Computed values

At the r2SCAN level, the (40-1) surface of V3Se4 in C2/m (ending in Se (out of VSe2) over V, Se and V) shows a work function of 4.96 eV. At the r2SCAN level, the hexagonal Al9Co2Sr(11-20) surface in #191 (top layer 2 Al, then SrCo2Al3) shows a work function of 3.71 eV. At the r2SCAN level, the tetragonal NSc2ZnZr(100) surface in #123 (top layer ScZrN, then ScZn) shows a work function of 3.35 eV. According to r2SCAN, the tetragonal Al4CoFe3(100) surface in #123 (top layer Fe3Co, then 4 Al) has a work function of 4.29 eV.